## gas-phase dissociative electron attachment e⁻ + ScEt3 → ScEt2 + C2H5⁻
B2GP-PLYP-D3(BJ)//ωB97X-D3(BJ) results
remark: not checked against measurements
thermochemical onset at 0 K: 3.24 eV

## gas-phase ion-pair formation e⁻ + ScCl2(NHtBu) → ScCl(NHtBu)⁺ + Cl⁻ + e⁻
ωB97M-V//ωB97X-D3(BJ) results
remark: not checked against measurements
thermochemical onset at 0 K: 7.53 eV

## electron attachment to an isolated CuCl(PF$_{3}$) molecule with dissociation into neutral CuCl and the PF$_{3}$⁻ anion
CCSD(T)//ωB97X-D3(BJ) results
remark: not checked against measurements
thermochemical onset at 0 K: 2.19 eV

## gas-phase dissociative electron attachment e⁻ + SiF2(NHtBu) → SiF2 + NHtBu⁻
CCSD(T)//ωB97X-D3(BJ) results
remark: not checked against measurements
thermochemical onset at 0 K: 1.51 eV

## the gas-phase ion-pair formation e⁻ + Te(NEtMe)2 → Te(NEtMe)⁻ + NEtMe⁺ (rearranged) + e⁻
PBE0-D3(BJ)//ωB97X-D3(BJ) results
remark: not checked against measurements
thermochemical onset at 0 K: 5.34 eV

## gas-phase dissociative ionization e⁻ + Pd(OH)(dmap) → Pd(OH)⁺ + dmap + 2 e⁻, dmap: 1-dimethylamino-2-propoxo
ωB97M-V//ωB97X-D3(BJ) results
remark: not checked against measurements; the double hybrid and the other functionals disagree
thermochemical onset at 0 K: 11.92 eV

## the gas-phase ion-pair formation e⁻ + SeH(NEt2) → Se(NEt2)⁺ + H⁻ + e⁻
CCSD(T)//ωB97X-D3(BJ) results
remark: not checked against measurements
thermochemical onset at 0 K: 9.40 eV

## the gas-phase dissociative electron attachment e⁻ + La(iPr-fmd)3 → La(iPr-fmd)2 + iPr-fmd⁻, iPr-fmd: N,N'-diisopropylformamidinato
PBE0-D3(BJ)//ωB97X-D3(BJ) results
remark: not checked against measurements
thermochemical onset at 0 K: 2.98 eV